Simulation summary

Formula, Symmetry, Theory, "Speed of sound (shear waves, polycrystal) [km s⁻¹]", θD from the mean sound velocity [K]
Al4P3As, R3m, BLYP, 4.306, 502.0
GaB3As4, Pmm2, DFT-PBEsol, 4.114, 539.8
In2SeS, Pmn21, DFT-PBE, 1.646, 178.4
Ga4InP5, I-4, DFT-PBEsol, 3.328, 398.5